Computed values

Crystal, Symmetry, System, measured, Functional, Remark, Result
AlB2-type tantalum diboride, -, -, Debye temperature = 545 K, PBEsol, -, Debye temperature (elastic) 652.2 K
Pt1 Se4 Sn1, "P-3m1, no. 164", +1.5% uniaxial strain along [11-20], -, PBE+D3(BJ), -, DOS near E_F (about ±0.2 eV) 0.181 states/eV per atom; E_strain 1.475 meV per atom; axial stress under uniaxial loading (tensile positive) 1.363 GPa
Li2SrSiO4, P3121, +2.25% shear strain between [11-20] and [1-100], -, WC, -, computed minimum direct energy gap 4.969 eV
Al1 B1 N2, "P3m1, no. 156", -2% uniaxial strain along [11-20], -, PBEsol+D3(BJ), -, direction-averaged hole mass m_h (harmonic mean) 0.866 m0; E_strain 4.016 meV per atom; axial stress under uniaxial loading (tensile positive) -7.997 GPa
Cu3Au-type PdAu3, -, +3% uniaxial strain along [001], -, TPSS, -, DOS near E_F (about ±0.2 eV) 0.321 states/eV per atom
Cr2 Ta1, "P63/mmc, no. 194", at 5 GPa, -, PBE, -, DOS near E_F (about ±0.4 eV) 0.938 states/eV per atom
Bi2 Ge1 Sb2 Se7, "P-3m1, no. 164", -, -, rev-vdW-DF2, -, formation enthalpy -0.32 eV/atom
Ba1 In2, "P4/nmm, no. 129", -, -, r2SCAN, doubtful, polycrystalline shear modulus in the Voigt-Reuss-Hill approximation 18.22 GPa; Young's modulus E in the Hill approximation 45.63 GPa; elastic modulus C11 53.66 GPa; elastic modulus C12 24.66 GPa; elastic modulus C13 17.14 GPa; elastic modulus C33 52.05 GPa
RbAlO2, Fd-3m, -, -, r2SCAN, -, computed bandgap 4.22 eV
C54-titanium disilicide, -, at 12 GPa, -, PET-MAD-S 1.6 (machine-learned potential), -, softest optical mode frequency at q = 0 (negative if unstable) 207.2 cm⁻¹
BaSrTi2O6, Fm-3m, +2.4% biaxial strain in the (001) plane, -, PBEsol, doubtful, direction-averaged hole mass m_h (harmonic mean) 1.159 m0
Mo1 S4 Ta1, -, "2D form, -0.5% uniaxial strain in its plane, at right angles to a shortest lattice vector", -, PBE, -, work function 5.96 eV
ordered GeTe0.5Se0.5, -, "2D form, +1% uniaxial strain along a shortest lattice vector", -, PBE, -, in-plane lateral strain -0.651 %
Au4InSb, R3, -, -, PBEsol, -, ρ 14.39 g/cm^3; average nearest-neighbour interatomic distance 2.817 Å; unit cell dimension a 5.541 Å; c 13.34 Å; mean distance between the antimony site and the 16 closest atoms 3.276 Å
O9 Sn1 Sr3 Ti2, "P4/mmm, no. 123", "-2.4% uniaxial strain along [001], other dimensions held", -, PBE, doubtful, direction-averaged hole mass m_h (harmonic mean) 1.138 m0
Co6 In1 N2 Sc1, "P4/mmm, no. 123", "-3% biaxial strain in the (001) plane, other dimensions held", -, PET-OMat-S (machine-learned potential), -, E_strain 27.98 meV per atom; ⟨σ_∥⟩ (tension positive) -14.34 GPa
Ta2AsP, Imm2, +0.5% uniaxial strain along [010], -, r2SCAN+rVV10, -, DOS near E_F (about ±0.2 eV) 0.129 states/eV per atom
PdNi7Ge4Si4, Pm, +2.25% biaxial strain in the (001) plane, -, MACE-MPA-0 (machine-learned potential), -, E_strain 6.398 meV per atom; ⟨σ_∥⟩ (tension positive) 3.375 GPa
anti-Ruddlesden-Popper Ba4Sb2O, "I4/mmm, no. 139", -, -, PBEsol, -, computed bandgap 0.60 eV
ordered Mg0.5Zn0.5O, "P3m1, no. 156", +2.4% biaxial strain in the (0001) plane, -, PET-OMAD-S (machine-learned potential), -, E_strain 7.668 meV per atom; ⟨σ_∥⟩ (tension positive) 4.013 GPa
GeCo, Pm-3m, spins alternating (001) planes, -, r2SCAN, -, DOS near E_F (about ±0.4 eV) 0.440 states/eV per atom; largest atomic spin magnetic moment 0.998 μB
Fe3CoPd8, P2/m, -, -, EAM (force field), -, cell volume per atom 13.8 Å³/atom
Br1 P1 Zn2, -, 2D form, -, HSE06@PBE, -, computed minimum direct energy gap 1.252 eV
HfZr3O8, C222, -, -, PBEsol, -, softest optical mode frequency at q = 0 (negative if unstable) 116.1 cm⁻¹; average high-frequency dielectric constant 4.391; n_∞ (orientational average) 2.096